Formula; Symmetry; System; Theory; Remark; Result; measured
MnPtF6 (manganese platinum fluoride); R-3, No. 148; (10-10) surface, slab thickness = 4.5 Å; HSE06 hybrid DFT; not the ground state; conduction band minimum below the vacuum level 6.9 eV; -
MgPt9Al2; P4/mmm; Si substituting for Al, 1 in 8; HSE06 hybrid DFT; -; DOS near EF (about ±0.4 eV) 0.493 states/eV per atom; -
W3FeS4; P-1; -; r2SCAN meta-GGA; -; V/N 17 Å³/atom; -
TiNbWN3; P3m1; neutral Nb-on-W antisite, 24-atom cell; r2SCAN meta-GGA; -; DOS near EF (about ±0.4 eV) 0.302 states/eV per atom; -
HfZr4CN4 (010); Imm2, No. 44; slab thickness = 6.8 Å; HSE03; -; calculated E_gap 0.0 eV; -
Sc-Ni-In-Sn compound Sc2NiIn2Sn4; Cmmm, No. 65; (100) surface, slab thickness = 8.5 Å; r2SCAN+rVV10; doubtful: it includes the strain energy of another functional's geometry; surface formation energy 1.1 J m-2; -
Sr-Pd-Au compound SrPd2Au4; I4/mmm, No. 139; neutral V_Pd defect, calculated in a cell of 28 atoms; r2SCAN+SOC; -; DOS near EF (about ±0.4 eV) 0.320 states/eV per atom; -
AlN; Fm-3m; -; HSE06 hybrid DFT; -; "VRH shear modulus G 240.4 GPa; E_Hill 561.1 GPa; C11 476.9 GPa; C12 182.6 GPa; C44 334.2 GPa; Voigt-Reuss-Hill Poisson ratio ν_VRH 0.167"; AlN (P63mc): shear modulus = 127 GPa (ceramic), Young's modulus = 310 GPa (ceramic, 99.8% purity), Poisson's ratio = 0.25 (ceramic, 298 K)
Hf3V2Se9Te; P3m1; Bi substituting for V (next to 6 Se), 1 in 6; PBEsol+DMFT; -; "largest paramagnetic-state d-shell local moment at long times 1.312 Bohr magnetons; largest instantaneous d-electron local moment 2.182 Bohr magnetons"; -
Sc2AsSb; P4/mmm, No. 123; Bi_As defect, 1/8 substitution; HSE06 hybrid DFT; -; DOS near EF (about ±0.4 eV) 0.106 states/eV per atom; -
V2WMoS8 (vanadium tungsten molybdenum sulfide); P3m1, No. 156; -; HSE06+D3(BJ); -; "DOS near EF (about ±0.4 eV) 0.059 states/eV per atom; spin polarisation in the vicinity of the Fermi level -7.27 %; largest atomic spin magnetic moment 1.081 Bohr magnetons"; -
KSnH (potassium tin hydride); P-1, No. 2; In_Sn defect, 1/12 substitution; TM; doubtful: it includes the strain energy of another functional's geometry; ΔE_sub 0.8 eV; -
SrY2Te4 (strontium yttrium telluride); P2/m, No. 10; neutral V_Sr defect, 28-atom supercell, referenced to the pure elements; MACE-MPA-0+D3(BJ) (machine-learned potential); -; formation energy 4.3 eV; -
Sr2NiCuP2; P-6m2; (11-20) surface, 5.9 Å film; r2SCAN meta-GGA; -; surface formation energy 1.1 J m-2; -
Nb-In compound Nb3In; Pm-3n, No. 223; -; HSE06 hybrid DFT; -; DOS near EF (about ±0.4 eV) 1.048 states/eV per atom; -
V-Mo compound V3Mo; Cmcm, No. 63; (001) surface, slab thickness = 8.6 Å; vdW-DF3-opt2; -; electron work function 4.9 eV; -
Sc-Pd-Ga compound Sc3Pd2Ga4; P-6, No. 174; -; HSE06 hybrid DFT; -; DOS near EF (about ±0.4 eV) 0.265 states/eV per atom; -
Zr2Ti2NbN5; R-3m; Sn substituting for Nb, 1 in 4; DFT (PBEsol); -; ΔE_sub 5.1 eV; -
GaInAs2; Pmc21; (110) surface, 7.2 Å film; optB88-vdW; doubtful: it includes the strain energy of another functional's geometry; surface formation energy 0.5 J m-2; -
Sr3GeO; Pnma, No. 62; -; HSE06 hybrid DFT; -; calculated E_gap 0.8 eV; -
In3Ga2N5 (indium gallium nitride); R3m, No. 160; -; GFN1-xTB (tight binding); -; "C44 33.67 GPa; Voigt-Reuss-Hill Poisson ratio ν_VRH 0.311; empirical-model Hv 5.496 GPa"; -
Na9Ag3Sb4O16; P2, No. 3; -; HISS; -; calculated E_gap 3.0 eV; -
IrCuO4; I41md; -; HSE06 hybrid DFT; -; DOS near EF (about ±0.4 eV) 0.245 states/eV per atom; -
HfSnS4; C2/c; sheet, 1 layer; rVV10; -; ΔEf -1.0 eV atom⁻¹; -
Mg-Ru-Ga compound MgRuGa; -; (110) surface slab, ~14 Å thick, outermost Ga replaced by Sn; HSE06 hybrid DFT; -; electron work function 4.3 eV; -
HfSeTe; Cm, No. 8; 2D slab, thickness 1 layer; rVV10; -; DOS near EF (about ±0.2 eV) 0.196 states/eV per atom; -
TaNbMoS5Se; P1, No. 1; -; rev-vdW-DF2; -; calculated E_gap 0.0 eV; -
Ge6SSeTe4; P3m1; Cl substituting for S, 1 in 4; r2SCAN+rVV10; -; "calculated maximum bandgap in the neighbourhood of the Fermi energy 0.439 eV; calculated energy separation between the highest filled and lowest empty states 0.000 eV"; -
CaMgGe (calcium magnesium germanide); Pnma, No. 62; (100) surface, slab thickness = 14.8 Å; DFT-LDA; doubtful: it includes the strain energy of another functional's geometry; surface formation energy 1.1 J m-2; -
TaMo; P4/nmm; (100) surface, 9.6 Å film; HSE12s; -; calculated E_gap 0.0 eV; -
Pt-Pd-Al compound Pt2Pd5Al; Pbam, No. 55; neutral V_Al defect, 32-atom supercell, referenced to the pure elements; HSE06 hybrid DFT; doubtful: it includes the strain energy of another functional's geometry; formation energy 4.4 eV; -
pyrochlore lanthanum stannate; -; Br_O defect (next to 4 La), 1/28 substitution; DFT (PBEsol); -; ΔE_sub 8.1 eV; -